Calculations on Ni3CoTaZr in Cm, monoclinic (Cm order with 42% unlike pairs) with vdW-DF3-opt2 (remark: doubtful: it includes the strain energy of another functional's geometry) yield a ΔE relative to the R3m configuration of -1.834 meV atom⁻¹. With DFT-PBEsol, we obtain for PtNi3Se6 in R3 a mean density of states in a window of roughly ±0.2 eV centred on EF of 0.536 states/eV per atom. Calculations on RuLiC2O6 in R-3, rhombohedral with PET-OMat-S (machine-learned potential) yield a GH of 48.60 GPa, a polycrystalline Young's modulus (Hill) of 120.8 GPa, an elastic modulus C11 of 209.6 GPa, an elastic modulus C12 of 46.24 GPa, an elastic modulus C13 of 29.69 GPa and an elastic modulus C33 of 110.7 GPa. Calculations on Ag5HCl4 in I4/mmm, tetragonal with DFT-PBEsol yield a computed energy gap of 0.00 eV. With DFT (r2SCAN), we obtain for Pt6TiCa in P4/mmm, tetragonal a cell volume per atom of 15.9 Å³ per atom. Calculations on SnCl2F in I4/mmm, tetragonal (at 4 GPa) with DFT (r2SCAN) yield a computed Eg (direct) of 2.012 eV. Calculations on NpCs2Cl6 in Fm-3m, cubic with DFT-PBEsol yield a cell volume per atom of 32.4 Å³ per atom. Calculations on ScGa2B3N6 in P-62m, hexagonal with SOGGA yield a computed energy gap of 0.82 eV.